First-principles data

XA-type Fe2CoSi by GGA-PBEsol -> density of states within about 0.2 eV of the Fermi level 0.412 states/eV per atom, mean Fermi velocity 4.063 10⁵ m/s, spin polarisation near the Fermi level 47.57 %, largest spin moment on one atom 2.627 μB
MoSi2, (001) film, about 8 Å thick, with Ge for the outermost Si by GGA-PBEsol -> mean distance to the nearest neighbour 2.596 Å, height between the outermost atoms 6.630 Å, distance from a replaced site to the nearest atom of the rest of the film 2.653 Å
K2CuP [Cmcm] by HSE -> lattice constant a 9.885 Å, lattice constant b 7.423 Å, lattice constant c 5.804 Å
MnPtSe2S2 [P2/m] by r2SCAN+rVV10 (remark: not the ground state) -> volume 20.2 Å³ per atom